First-principles data

Formula, Case, Method, Remark, Energy to move that N into the electrode [eV]
short-circuited IrAl(110)/wurtzite AlN(0001)/IrAl(110) capacitor, "8 cation planes thick, CsCl-type IrAl strained to fit the film, abrupt single-domain model, polarized from bottom to top, with one N moved from the film's outermost layer into the electrode at the bottom interface, one per 83 Å², neutral cell", PBEsol on r2SCAN+rVV10 geometries, not checked against measurements; the electrode is strained by up to 5.8%; an electrode reconstructed; the defect may be spread over several sites, 2.91